DFT results

compound & system & method & remark & Ga 2p core-level binding energy shift relative to the Ga average in the defect-free film [eV] \\
\hline
a-InGaZnO₄ (cooling rate 3 K/ps) & Ga atom (neighbours O at 1.81, 1.82 and 1.92 Å; H at 1.66 Å; nearest metal Zn at 3.05 Å; 1.66 Å from the defect) at an O vacancy holding two H (charge 0; as two H on metals; the missing O was bonded to 2 In and 1 Ga; nearest metals Ga at 1.9 Å, In at 2.0 Å, In at 2.5 Å, Zn at 3.1 Å and Ga at 3.4 Å) & LAK ΔSCF on r2SCAN geometries & not checked against measurements; a learned potential made the glass & 0.20 \\
amorphous Ga₂O₃ & Ga atom (neighbours O at 1.85, 1.91 and 1.94 Å; H at 1.58 Å; nearest metal Ga at 2.69 Å; 1.58 Å from the defect) at interstitial H (charge -1; as H on metal; nearest metals Ga at 1.6 Å, Ga at 2.1 Å, Ga at 2.8 Å, Ga at 2.8 Å and Ga at 3.5 Å) & LAK ΔSCF on r2SCAN geometries & not checked against measurements; a learned potential made the glass; usually not the lowest form at this charge; without the cell's charged background, about 0.2 eV higher per unit of positive charge & -0.08 \\